Calculated properties

Within DFT (PBEsol), Cu2MnAl Heusler alloy is found to have an average phonon-limited current spin polarization of 58 %, a maximum spin polarization of the phonon-limited current over all directions of 58 %, an unsigned mean current spin polarisation with phonon scattering alone of 58 % and an electrical resistivity due to phonon scattering at 300 K along the least resistive direction of 6.43 micro-ohm cm.